Simulation summary

[r2SCAN+rVV10] a free-standing (111) film of 2 cation layers cut from rhombohedral (R3) HfO2, indexed on a 5.1 × 5.1 × 5.1 Å cell, bare, faces named by its polarization as cut (remark: not checked against measurements): bulk energy difference ΔE, parent phase minus monoclinic (P21/c) phase = 189.1 meV per cation
[PBEsol on r2SCAN+rVV10 geometries] unsupported 8-cation-layer ZrO2 (112) slab cleaved from the tetragonal P42/nmc phase, planes indexed using lattice constants 3.6, 3.6, 5.2 Å, after adsorption of 1 NH3 on each face of the 37 Å² cell (remark: not checked against measurements): bulk energy difference ΔE, parent phase minus monoclinic (P21/c) phase = 78.7 meV per cation
[PBEsol on r2SCAN+rVV10 geometries] Pca2_1 Hf0.5Zr0.5O2 (011) slab in vacuum (8 cation layers), polar axis along c, alternating Hf/Zr layers, 3 F⁻ added to the positive face and 3 F substituted for O on the negative face per 1×2 cell (75 Å²) (remark: not checked against measurements): bulk energy difference ΔE, parent phase minus monoclinic (P21/c) phase = 55.2 meV per cation, difference in vacuum energy level, positively poled face minus negatively poled face = -0.03 eV